Calculated properties

When GePdSc₂ [Fm3̄m] is calculated with DFT-r2SCAN, the E_f is -0.85 eV per atom.
We ran DFT-r2SCAN on Al₄Ru [P4̄2₁c] and found that its E_f is -0.37 eV per atom.
We ran DFT-r2SCAN on CdIn2Se2S2 [F-43m] and found that its E_f is -0.75 eV per atom.
We ran HSEsol on N-phase sodium niobate and found that its E_f is -2.65 eV per atom. As measured, NaNbO3 (rhombic, Pbcm) has a formation enthalpy of -1325 kJ/mol (298 K).
When BaCd₂O₈V₂ [I4₁/acd] is calculated with r2SCAN+U, the E_f is -2.35 eV per atom.
When La7Ga16HfO36 [P1] is calculated with DFT-r2SCAN, the E_f is -2.60 eV per atom.
When InScTe₃ [Cmc2₁] is calculated with DFT-r2SCAN, the E_f is -0.93 eV per atom.
When L21 InPd₂Y is calculated with DFT-PBEsol, the E_f is -0.84 eV per atom.
We ran DFT-r2SCAN on praseodymium dodecaboride [Fm3̄m] and found that its E_f is -0.20 eV per atom.
We ran r2SCAN0 on ordered Sr₀.₈₇₅Ca₀.₁₂₅SnF₆ [Fm3̄m] and found that its E_f is -3.40 eV per atom.
We ran DFT-r2SCAN on MoPt₅ [C2/m] and found that its E_f is -0.20 eV per atom.
We ran DFT-HSE06 on Ag₂GeSe₄Sr [I4̄] and found that its E_f is -0.71 eV per atom.
We ran DFT-r2SCAN on AlB₆V₂ [P6/mmm] and found that its E_f is -0.51 eV per atom.
When AlEr₂Ir₂ [Immm] is calculated with DFT-r2SCAN, the E_f is -1.07 eV per atom.
We ran DFT-HSE06 on scheelite-type europium(II) molybdate and found that its E_f is -2.54 eV per atom.
When CrNi₁₆O₄₈Sr₁₅ [P1] is calculated with r2SCAN+U, the E_f is -1.81 eV per atom.